Simulation summary

tetragonal NiCu2Zn (space group P4/mmm, tetragonal) / PW91 / density of states within about 0.2 eV of the Fermi energy: 0.289 states/eV per atom / mean Fermi velocity ⟨v_F⟩: 6.246 10⁵ m/s
orthorhombic CoAuSi2 (space group Pmn21, orthorhombic) / GGA-PBE / density of states within about 0.2 eV of the Fermi energy: 0.376 states/eV per atom